DFT results

With B3LYP, we obtain for Br2CaH4S2 (C2/m) a lowest Γ-point phonon frequency excluding acoustic modes (imaginary reported as negative) of -279.5 cm-1.
With r2SCAN+D4, we obtain for Ca2N4SeSr6 (R3m) (under biaxial strain of +1.6% in the (0001) plane) an E_strained − E_unstrained of 3.212 meV per atom and an average of the two in-plane principal stresses (tension taken as positive) of 1.178 GPa.
Calculations on Zr2TaNbGe2 (P-4m2) with PBEsol yield an average DOS within approximately ±0.2 eV of the Fermi level of 0.396 states/eV per atom, a G_VRH of 52.19 GPa, a Hill-averaged Young's modulus of 141.3 GPa, a C11 of 201.8 GPa, a C12 of 195.8 GPa and a C13 of 81.99 GPa.
Calculations on the nickel silver nitride Ni3AgN (Pm-3m) (under biaxial strain of +1.5% in the (001) plane) with r2SCAN yield an average DOS within approximately ±0.2 eV of the Fermi level of 0.707 states/eV per atom, a near-EF spin polarization of -53.48 %, a largest local magnetic moment (spin contribution) of 0.410 μ_B, an E_strained − E_unstrained of 4.905 meV per atom and an average of the two in-plane principal stresses (tension taken as positive) of 4.630 GPa.
Calculations on the niobium tungsten vanadium carbide NbW2VC4 (Cmm2) with r2SCAN yield a dimensionless electron–phonon coupling λel-ph of 0.820 and an electron mean free path at 300 K of 2.343 nm.
Calculations on the silver mercury tin sulfide Ag2HgSnS4 (I-42m) with r2SCAN yield a ΔHf of -0.32 eV atom⁻¹.
Calculations on the strontium thorium bromide SrThBr6 (R-3) (under biaxial strain of +1% in the (0001) plane) with B1WC yield a computed direct gap Eg,dir of 5.508 eV.
With r2SCAN, we obtain for Al5As2P2Sb (I-4m2) a ΔHf of -0.57 eV atom⁻¹.
With GW (G₀W₀@r2SCAN), we obtain for MgCdZn2S4 (P-42m) a computed bandgap of 3.47 eV.
With HSE06, we obtain for Cs3RbCu2AsP (Pm) a computed bandgap of 1.55 eV.
Calculations on CsKOsO4 (I-4) (on the lattice of CsRbOsO4) with HSE06 (remark: without LO-TO splitting) yield a maximum zone-center phonon frequency (no LO-TO splitting) of 920 cm-1.
With LDA, we obtain for TaNb (Cmmm) an average DOS within approximately ±0.2 eV of the Fermi level of 1.381 states/eV per atom and a Fermi-surface average of vF of 5.511 10⁵ m/s.